Calculated properties

1. non-crystalline InGaZnO4, In atom (bonded to 5 O; 3.64 Å from the defect) at an O vacancy holding one H (charge +1; as H on metal; the missing O was bonded to 1 In, 1 Ga and 1 Zn; nearest metals Ga at 2.0 Å, In at 2.3 Å, Zn at 2.5 Å, Ga at 2.8 Å and Ga at 3.2 Å): r2SCAN (remark: such values missed their lab check, which had only other elements; a learned potential made the glass) ¹¹⁵In quadrupolar coupling constant C_Q 112 MHz, EFG asymmetry parameter η 0.45